DFT results

With DFT-r2SCAN, we obtain for Sc<sub>3</sub>MgCu<sub>4</sub> in R-3m a resistivity times mean free path along worst axis of 15.5 ×10⁻¹⁶ Ω m². Calculations on FeRhPd<sub>2</sub> in P4mm with DFT-r2SCAN yield a resistivity times mean free path along worst axis of 18.1 ×10⁻¹⁶ Ω m² and a spin polarisation of current of 17 %.